r2SCAN's bands fitted to HSE06's (with spin-orbit coupling) predicts that Y2SiCl2 in R-3m (temperature: 600, bands: hse06, doping: 20) has a band gap of the bands used, in HSE06 with spin-orbit coupling, negative for an overlap of 0.34 eV. r2SCAN's bands fitted to HSE06's (with spin-orbit coupling) predicts that ordered PdI₀.₅Cl₁.₅ in P1 (temperature: 300, bands: hse06, doping: 19) has a band gap of the bands used, in HSE06 with spin-orbit coupling, negative for an overlap of 1.33 eV. r2SCAN's bands fitted to HSE06's (with spin-orbit coupling) gives ordered Na₀.₂₅Li₀.₇₅H in P4/mmm (temperature: 600, bands: hse06, doping: 20) a band gap of the bands used, in HSE06 with spin-orbit coupling, negative for an overlap of 4.20 eV.